Calculated properties

Calculations on an InAlN (In fraction 0.375)/AlGaN (Al fraction 0.25) heterostructure on a (0001) ZnO substrate with HSE06+SOC (remark: the electron barrier from the first layer into the second missed its lab check) yield a calculated band gap of the first layer of 2.892 eV.

Calculations on an InAsSb (Sb fraction 0.3125)/InGaSb (In fraction 0.5625) heterostructure on a (001) InAs0.6875Sb0.3125 substrate with HSE06+SOC yield a calculated band gap of the first layer of 0.073 eV.

Calculations on an InAlN (In fraction 0.1875)/AlGaN (Al fraction 0.5) heterostructure on a (0001) GaN substrate with HSE06+SOC (remark: the electron barrier from the first layer into the second missed its lab check) yield a calculated band gap of the first layer of 3.908 eV.